Formula, Method, Remark, Reaction energy (each species adsorbed separately) [eV]
elementary step CH₃NH₂* + * → CH₃* + NH₂* on Mo(110), RPBE//rev-vdW-DF2, not checked against measurements, -0.91